crystal  symmetry  method  N(E) within ~0.2 eV of EF [states/eV per atom]
Zr2ScGe6  P6/mmm, No. 191  DFT (PBEsol)  0.546